Calculated properties

## fcc nickel (001) surface, 8.7 Å film
GGA-PBEsol results
mean nearest-neighbor separation: 2.414 angstrom
height difference between the highest and lowest nuclei in the film: 6.828 angstrom
minimum interatomic distance: 2.405 angstrom

## NiAl2 (11-20) surface (space group P-3m1, no. 164), 4.2 Å film
MEAM (force field) results
specific surface energy: 1.16 J/m²

## MgZnO2 (11-20) surface (space group P3m1, no. 156), 4.9 Å film
GGA-PBE results
remark: doubtful: it includes the strain energy of another functional's geometry
specific surface energy: 1.35 J/m²

## CaPbZrHfO6 (space group R3m)
r²SCANh results
theoretical band gap Eg: 4.92 eV